{"compound": "BeMgTe4Zn2", "space_group": "P3m1, #156", "system": "(11-20) face, 10.6-Å-thick slab", "method": "HSE06", "VBM depth below vacuum [eV]": 5.83}
{"compound": "In4P3As", "space_group": "P-4m2", "system": "neutral P vacancy (site 1 of 2), 32-atom cell, from the pure elements", "method": "PBEsol", "remark": "doubtful", "defect formation enthalpy ΔHf [eV]": 2.47}
{"compound": "indium gallium zinc oxide", "space_group": "R3m, #160", "system": "Pb(In) center, 1 out of 4", "measured": "undoped InGaZnO4 (R-3m): band gap 3.5 eV (single crystal)", "method": "PBE0", "remark": "doubtful: differences from other cells or methods may come from unequal k-meshes, smearings or other settings", "calculated largest spacing between adjacent energy levels near the Fermi level [eV]": 1.411}
{"compound": "Si2Ti3", "space_group": "P4/mbm, #127", "method": "r2SCAN", "a [angstrom]": 6.673, "c-axis lattice parameter [angstrom]": 3.397}
{"compound": "S4ScTl5", "space_group": "C2/m, #12", "system": "2D sheet, 1-layer-thick film", "method": "r2SCAN+rVV10", "conduction band minimum below the vacuum level [eV]": 3.78}
{"compound": "Pd3V13", "space_group": "Amm2, #38", "system": "neutral Vac(V) center (site 2 of 7), cell size N_atoms = 32", "method": "r2SCAN", "remark": "doubtful: a label or description may not fit the structure that was computed", "average outward breathing displacement of the defect's nearest neighbours [angstrom]": -0.014}
{"compound": "SiTaW", "space_group": "Pnma, #62", "system": "neutral V(W) center, vs. pure elements, 24 atoms/cell", "method": "HSE06", "remark": "doubtful: it includes the strain energy of another functional's geometry", "defect formation enthalpy ΔHf [eV]": 0.88}
{"compound": "BiSe3Sn", "space_group": "P21/m, #11", "system": "(010) face, 8.1-Å-thick slab", "method": "PBEsol", "conduction band minimum below the vacuum level [eV]": 4.28}
{"compound": "Y6BS5", "space_group": "C2/m", "system": "(010) surface, 11.6 Å film", "method": "r2SCAN", "γ_surf [J m⁻²]": 1.06}
{"compound": "Hf5Ru4V", "space_group": "P4/mmm, #123", "method": "PBEsol", "remark": "not the ground state; doubtful", "ΔEf [eV atom⁻¹]": -0.57}
{"compound": "LaRhGe", "space_group": "C2/m", "system": "(010) surface, 8.8 Å film", "method": "r2SCAN", "WF [eV]": 3.60}
{"compound": "Fe5NiPd3Pt", "space_group": "P4mm, #99", "system": "(110) face, 5.6-Å-thick slab", "method": "r2SCAN", "calculated Eg [eV]": 0.00}
{"compound": "AlGa3La3", "space_group": "P-1, #2", "system": "neutral V(Al) center, cell size N_atoms = 28", "method": "HSE06", "density of states N(E) averaged over approximately EF ± 0.4 eV [states/eV per atom]": 0.572}
{"compound": "Ag6Mg5Y", "space_group": "P2/m, #10", "method": "r2SCAN", "a [angstrom]": 4.797, "unit cell dimension b [angstrom]": 6.718, "c-axis lattice parameter [angstrom]": 7.523, "crystal density [g/cm³]": 6.183, "average nearest-neighbor distance [angstrom]": 2.851, "β (conventional cell) [°]": 108.2}
{"compound": "Ni2Pd", "space_group": "P-3m1, #164", "system": "(10-11) face, 8.8-Å-thick slab", "method": "r2SCAN", "density of states N(E) averaged over approximately EF ± 0.2 eV [states/eV per atom]": 1.010, "spin polarisation of the electronic states near the Fermi level [%]": -63.27, "largest atomic spin magnetic moment [μB]": 0.979}
{"compound": "C7Si4Ti3", "space_group": "R3m, #160", "system": "Al(Si) center (site 4 of 4), doped with 8.33% aluminum", "method": "mBEEF", "calculated largest spacing between adjacent energy levels near the Fermi level [eV]": 0.961, "calculated energy gap between occupied and unoccupied states [eV]": 0.000}
{"compound": "NbPt6Sn", "space_group": "P4/mmm", "system": "neutral Sn vacancy, 32-atom cell", "method": "HSE06", "density of states N(E) averaged over approximately EF ± 0.4 eV [states/eV per atom]": 0.268}
{"compound": "Be3S3TeZn", "space_group": "R3m, #160", "method": "PET-MAD-S 1.6 (machine-learned potential)", "bulk modulus [GPa]": 78}
{"compound": "C2MnN2S2", "space_group": "P-1, #2", "system": "neutral V(S) center, cell size N_atoms = 28", "method": "r2SCAN+rVV10", "average outward breathing displacement of the defect's nearest neighbours [angstrom]": -0.239, "largest host-atom relaxation distance [angstrom]": 0.606}
{"compound": "Nb3Ni2Si4Ta", "space_group": "Cm, #8", "method": "PBEsol", "vL (polycrystal) [km/s]": 6.977, "polycrystalline transverse sound velocity [km/s]": 4.059, "elastic Debye temperature θD [K]": 557.2}
{"compound": "Se8TaZr3", "space_group": "R-3m, #166", "method": "PET-OMAD-S (machine-learned potential)", "remark": "doubtful: it includes the strain energy of another functional's geometry", "ΔEf [eV atom⁻¹]": -1.19}
{"compound": "B2 CoAl", "space_group": "Pm-3m", "method": "HSE12", "density of states N(E) averaged over approximately EF ± 0.4 eV [states/eV per atom]": 0.211}
{"compound": "BaIn6Ir4", "space_group": "I-42m, #121", "method": "r2SCAN+SOC", "density of states N(E) averaged over approximately EF ± 0.4 eV [states/eV per atom]": 0.629}
{"compound": "AsCu3S4", "space_group": "P-43m, #215", "system": "Cd(As) center, 1 out of 4", "method": "HSE06", "substitutional energy [eV]": 0.60}